Calculated properties

zinc-blende InP (F-43m), substitutional antimony on the indium site
functional: HSE
zero phonon line (hole capture at charge +1): 0.85 eV
relaxation energy (hole capture at charge +1): 0.31 eV
mean phonon energy (hole capture at charge +1): 32 meV
lower bound on the Huang Rhys factor (hole capture at charge +1): 9.8
classical barrier to nonradiative capture (hole capture at charge +1): 0.24 eV
emission peak if radiative (hole capture at charge +1): 0.54 eV

α-Si3N4 (P31c), substitutional vanadium on the silicon site, Wyckoff 6c, CN = 4 (N), d_avg = 1.74 Å
functional: DD-RSH-CAM
remark: this method missed its lab check on levels
zero phonon line (electron capture at charge 0): 4.37 eV
relaxation energy (electron capture at charge 0): 0.83 eV
mean phonon energy (electron capture at charge 0): 114 meV
lower bound on the Huang Rhys factor (electron capture at charge 0): 7.3
classical barrier to nonradiative capture (electron capture at charge 0): 3.74 eV
emission peak if radiative (electron capture at charge 0): 3.53 eV

m-ZrO2, substitutional vanadium on the zirconium site
functional: DD-RSH-CAM
remark: this method missed its lab check on levels
zero phonon line (electron capture at charge 0): 3.67 eV
relaxation energy (electron capture at charge 0): 1.67 eV
mean phonon energy (electron capture at charge 0): 77 meV
lower bound on the Huang Rhys factor (electron capture at charge 0): 21.7
classical barrier to nonradiative capture (electron capture at charge 0): 0.59 eV
emission peak if radiative (electron capture at charge 0): 1.99 eV

HfZrO4 (Cmmm), Ti on Zr's site
functional: DD-RSH-CAM
remark: this method missed its lab check on levels
zero phonon line (hole capture at charge -1): 4.02 eV
relaxation energy (hole capture at charge -1): 1.31 eV
mean phonon energy (hole capture at charge -1): 76 meV
lower bound on the Huang Rhys factor (hole capture at charge -1): 17.3
classical barrier to nonradiative capture (hole capture at charge -1): 1.39 eV
emission peak if radiative (hole capture at charge -1): 2.71 eV